Computed values

When the (0001) surface plane of hexagonal La3Sc [P63/mmc] (8.5 Å film) is calculated with PBE, the density of states within about 0.2 eV of the Fermi level is 1.822 states/eV per atom.